CoIrGeSi (Pmn2₁) / BEEF-vdW / computed Eg 0.00 eV
BaRbP (P6₃/mmc) / HSEsol / computed Eg 1.23 eV
GaZn₂Y (Amm2) / SOGGA / computed Eg 0.00 eV
GaIn₂N₂As (P3m1), [11̄00]–[112̄0] shear strain: +3% / hybrid DFT (HSE06) / computed Eg 0.00 eV
GaAl2As3 (Imm2) / DSH / computed Eg 2.16 eV
ordered Sn₀.₅Ge₀.₅ (Pmna), -1% uniaxial deformation along [010] / hybrid DFT (HSE06) / computed Eg 0.00 eV
InNdOSe₂ (P4/nmm) / DFT (r2SCAN) / computed Eg 0.00 eV
CaCuC2 (Amm2) / HSE03 / computed Eg 0.00 eV
WS₂ (P6₃mc) / HISS+SOC / computed Eg 0.00 eV; vs experiment: WS2 (phase not stated): band gap = 1.4 eV (bulk)
β-GaS (P6₃/mmc), +2% uniaxial deformation along [112̄0] / HSE06+D3 / computed Eg 2.34 eV; vs experiment: unstrained GaS (P63/mmc): band gap = 2.53 eV
PtPdFr₂O₄ (Amm2) / HISS (remark: doubtful) / computed Eg 0.54 eV
SnGe3O4 (P1) / DD-r2SCANH / computed Eg 3.05 eV
Zr₃S₃SeTe₂ (Cm), +1.5% (001) biaxial strain / HSE06+D3(BJ) / computed Eg 0.76 eV
BaIrGe2 (R-3m) / HSE12s / computed Eg 0.00 eV
Mg2CdZnSe4 (P-4m2), +2% biaxial strain in the (110) plane, other dimensions held / hybrid DFT (HSE06) / computed Eg 2.48 eV
AgZnPd₁₀ (C2/m) / hybrid DFT (HSE06) / computed Eg 0.00 eV
W₅Ta (Cmmm) / HISS / computed Eg 0.00 eV
BaMgPd2Cd2 (P-3m1), on the lattice of BaMgPd2Zn2 / hybrid DFT (HSE06) / computed Eg 0.00 eV
SiO₂ (Ibam) / DFT-LDA / computed Eg 5.59 eV; vs experiment: SiO2 (quartz, P3121): band gap = 9.3 eV (single crystal, 298 K, indirect)
In5GaP5As (P3m1) / hybrid DFT (HSE06) / computed Eg 0.93 eV
NbHfBN (R3m), fixed HfNbCN cell / hybrid DFT (HSE06) / computed Eg 0.00 eV
CuSeO₃ (P1̄) / HSE06+D3(BJ) (remark: not the ground state) / computed Eg 2.84 eV; vs experiment: CuSeO3 (phase not stated): band gap = 3.9 eV
Ti₂In₂O₇ (C2/m), -1% (001) biaxial strain / HLE17 / computed Eg 3.45 eV
ZnMg₂SSeTe (C2) / mBEEF / computed Eg 2.51 eV
Mg2SbH (P4/nmm) / hybrid DFT (HSE06) / computed Eg 0.00 eV
LiGeF₃ (R3m) / hybrid DFT (HSE06) / computed Eg 5.92 eV
CdSc2O4 (P-42m) / DFT-LDA / computed Eg 2.70 eV
Tl2CdZnF6 (P4/mmm) / DFT (PBEsol) / computed Eg 3.53 eV
BaZrAg (P4/nmm) / r2SCAN+SOC / computed Eg 0.00 eV
BeHgS2 (P-4m2) / DD-RSH-CAM / computed Eg 2.29 eV
VCsCl₆ (F4̄3m) / HSE12 / computed Eg 2.57 eV
RhZnScO₄ (Imma) / HISS / computed Eg 3.74 eV